First-principles data

At the DFT-r2SCAN level, Na3Ce2TiS6 (C2/m) shows a field gradient Vzz (Ti) of 5.76 ×10²¹ V/m², a field gradient's asymmetry (Ti) of 0.41, a quadrupole coupling size (Ti) of 34.4 MHz and a highest NQR line (Ti) of 7.24 MHz.
At the DFT-r2SCAN level, CuYSe2 (Pnma, no. 62) shows a field gradient Vzz (Y) of -0.70 ×10²¹ V/m², a field gradient's asymmetry (Y) of 0.60, a field gradient Vzz (Cu) of -2.56 ×10²¹ V/m², a field gradient's asymmetry (Cu) of 0.05, a quadrupole coupling size (Cu) of 13.6 MHz and a highest NQR line (Cu) of 6.82 MHz.
According to DFT-r2SCAN, PtRb4O4 (C2/m, no. 12) has a field gradient Vzz (O) of 9.83 ×10²¹ V/m², a field gradient's asymmetry (O) of 0.23, a quadrupole coupling size (O) of 6.08 MHz and a highest NQR line (O) of 1.81 MHz.
According to r²SCAN+rVV10, FeTaTe2 (P21/c) has a field gradient Vzz (Fe) of 5.11 ×10²¹ V/m², a field gradient's asymmetry (Fe) of 0.21, a field gradient Vzz (Ta) of 22.1 ×10²¹ V/m², a field gradient's asymmetry (Ta) of 0.87, a quadrupole coupling size (Ta) of 1693 MHz and a highest NQR line (Ta) of 333 MHz.